DFT results

* GaInNi₂ (P4/mmm): DFT (r2SCAN) wavelength (dip in reflectance) 710 nm, reflectance (dip in reflectance) 45 %
* AcRePO (P4/nmm): DFT (r2SCAN) wavelength (dip in reflectance) 440 nm, reflectance (dip in reflectance) 17 %